Calculated properties

Q: What does r2SCAN+rVV10 give for Hf(MeCp)2Me(OMe) adsorbed on amorphous SiO2 with 4.1 Si-CH3 per nm² (undissociated, 0.69 molecules/nm²) (remark: one small patch, and a learned potential made the glass)?
A: The vacuum level shift upon adsorption is 0.19 eV.